Q: What does PBE give for bismuth incorporated on the selenium sublattice (Bi_Se) in a sheet of Al2TeSe (on 1 of 12 sublattice sites)?
A: The calculated widest gap near the Fermi level is 1.264 eV and the calculated gap between filled and empty levels is 0.307 eV.

Task: estimate the SCAN result for In4Ga3AlN8 [P3m1].
Answer: calculated widest gap near the Fermi level 0.418 eV and calculated gap between filled and empty levels 0.418 eV

Q: What does mBJ give for a neutral S vacancy (site 3 of 3) in MgCd5S3Se3 [Pm] (24-atom cell)?
A: The calculated widest gap near the Fermi level is 2.042 eV and the calculated gap between filled and empty levels is 2.042 eV.

Q: What does HSE06@PBE give for MgSiO3 [R32]?
A: The calculated widest gap near the Fermi level is 6.766 eV and the calculated gap between filled and empty levels is 6.766 eV.
In experiments on MgSiO3 (enstatite, Pbca), the band gap is 8.8 eV (300 K, normal-incidence specular reflectance).

Q: What does HSE06@PBE give for a neutral gallium antisite on the aluminum site (Ga_Al) (site 2 of 5) in GaAl5N6 [Cm] (supercell of 36 atoms)?
A: The calculated widest gap near the Fermi level is 5.165 eV and the calculated gap between filled and empty levels is 5.165 eV.

Q: What does PW91 give for Cd6SSe5 [P3m1]?
A: The calculated widest gap near the Fermi level is 0.517 eV and the calculated gap between filled and empty levels is 0.517 eV.

Task: estimate the PBE result for silicon incorporated on the aluminum sublattice (Si_Al) (site 2 of 3) in Be2Al3GaO8 [Pm] (on 1 of 9 sublattice sites).
Answer: calculated widest gap near the Fermi level 2.934 eV and calculated gap between filled and empty levels 0.000 eV

Q: What does PBEsol give for rhombohedral BiAlO3 [R3c]?
A: The calculated widest gap near the Fermi level is 2.792 eV and the calculated gap between filled and empty levels is 2.792 eV.

Q: What does PBE give for ScInGa2O6 [P-3m1]?
A: The calculated widest gap near the Fermi level is 2.212 eV and the calculated gap between filled and empty levels is 2.212 eV.

Task: estimate the HSEsol result for Sb substituting for Te (site 2 of 3) in Ga4Te3Se [P3m1] (1 in 12).
Answer: calculated widest gap near the Fermi level 0.734 eV and calculated gap between filled and empty levels 0.000 eV

Task: estimate the HSEsol result for strontium incorporated on the lanthanum sublattice (Sr_La) in LaYO3 [P-3m1] (on 1 of 6 sublattice sites).
Answer: calculated widest gap near the Fermi level 4.787 eV, calculated gap between filled and empty levels 0.000 eV, net spin moment of the cell 1 μB and largest spin moment on one atom 0.192 μB

Task: estimate the LDA result for a neutral nitrogen monovacancy (V_N) (site 1 of 6) in In2GaAl3N6 [Cm] (supercell of 36 atoms).
Answer: calculated widest gap near the Fermi level 2.240 eV and calculated gap between filled and empty levels 0.000 eV